Calculated properties

CaMgHg2Zn3S7 in Cm, at 2 GPa by hybrid DFT (HSE06) => lattice parameter a 29.05 Å, cell parameter along the b axis 3.984 Å, cell length c 5.574 Å, density 4.645 g/cm^3, average nearest-neighbor distance ⟨d_NN⟩ 2.388 Å, shortest bond length from S to its first coordination sphere 2.310 Å
Ag2Al2S2TeSe in P1, P1 order with 67% unlike pairs by hybrid DFT (HSE06) => lattice parameter a 5.922 Å, cell parameter along the b axis 6.048 Å, cell length c 6.766 Å, density 4.606 g/cm^3, average nearest-neighbor distance ⟨d_NN⟩ 2.401 Å
L12 FePt3 in Pm-3m, at 2.5 GPa by DFT (r2SCAN) (remark: not the ground state) => lattice parameter a 3.878 Å, density 18.26 g/cm^3, average nearest-neighbor distance ⟨d_NN⟩ 2.742 Å, shortest bond length from Pt to its first coordination sphere 2.742 Å, maximum first-shell Pt–neighbour separation r_max 2.742 Å, relative change in volume ΔV/V_0 -1.004 %; vs lab value: FePt3 (isoferroplatinum, Pm-3m) at ambient pressure: a = 3.866 Å, density = 18.42 g/cm³ (calculated from X-ray cell)
Ag3AuIn8 in P422 by DFT (r2SCAN) => lattice parameter a 6.814 Å, cell length c 5.795 Å, density 8.882 g/cm^3, average nearest-neighbor distance ⟨d_NN⟩ 2.927 Å